Crystal & Symmetry & Case & Method & Remark & Result \\
\hline
NbNiSn & F$\bar{4}$3m, #216 & (110)-oriented surface, film 8.4 angstroms in thickness & r2SCAN+rVV10 & - & E$_{surf}$ 1.7 J/m² \\
orthorhombic Co$_{2}$Si & - & point defect Au$_{Si}$, sublattice concentration 1/8 & HSE06 hybrid DFT & doubtful: it includes the strain energy of another functional's geometry & energy of substitution 1.6 eV \\
V$_{4}$Pd & Fmmm, #69 & (100)-oriented surface, film 9.2 angstroms in thickness & HSEsol & doubtful: it includes the strain energy of another functional's geometry & E$_{surf}$ 2.7 J/m² \\
thortveitite-type In$_{2}$Ge$_{2}$O$_{7}$ & - & point defect Pd$_{Ge}$, sublattice concentration 1/6 & DFT (PBEsol) & - & unit cell dimension a 6.523 Å; unit-cell edge length b 9.105 Å; c 4.866 Å; mean dopant–neighbour distance over the 4 closest atoms 1.944 Å; change in cell volume per atom -0.991 % \\
Ti$_{3}$Ga & Pm$\bar{3}$n, #223 & point defect Ga$_{Ti}^{0}$, 32-atom simulation cell & r2SCAN meta-GGA & - & average outward movement of the atoms coordinating the defect site 0.011 Å; maximum host-atom displacement 0.057 Å \\
La$_{2}$Rh$_{2}$Ga & Cmce, #64 & - & DFT (PBEsol) & - & incompressibility 96 GPa \\
Fe6Co & R-3m & neutral C interstitial, 28-atom cell & DFT (PBEsol) & - & average DOS within approximately ±0.4 eV of the Fermi level 0.860 states/eV per atom; spin polarization around the Fermi energy 6.78 %; total spin moment m$_{s}$ of the cell 60.97 Bohr magnetons; largest single-site spin moment (m$_{max}$) 2.556 Bohr magnetons \\
Bi$_{2}$Ti$_{2}$O$_{7}$ & C2/m, #12 & (110)-oriented surface, film 16.7 angstroms in thickness & optB86b-vdW & doubtful: it includes the strain energy of another functional's geometry & E$_{surf}$ 0.8 J/m² \\
MgAu$_{2}$O$_{4}$ & C2/c, #15 & - & HSE06 hybrid DFT & - & unit cell dimension a 8.055 Å; unit-cell edge length b 10.26 Å; c 5.695 Å \\
RbZnP & P6$_{3}$/mmc, #194 & (11$\bar{2}$0)-oriented surface, film 4.1 angstroms in thickness & HISS & - & computed lowest direct band-gap energy E$_{dir}$ 2.009 eV \\
KAgF$_{6}$ & R$\bar{3}$m, #166 & point defect Hg$_{Ag}$, sublattice concentration 1/4 & DSH & doubtful & computed width of the largest electronic gap close to E$_{F}$ 2.520 eV \\
monoclinic InVO$_{4}$ & C2/m, #12 & point defect Cu$_{In}$ (site 1 of 2), sublattice concentration 1/4 & WC & - & computed width of the largest electronic gap close to E$_{F}$ 2.415 eV; computed energy of the lowest unoccupied state relative to the highest occupied state 0.324 eV \\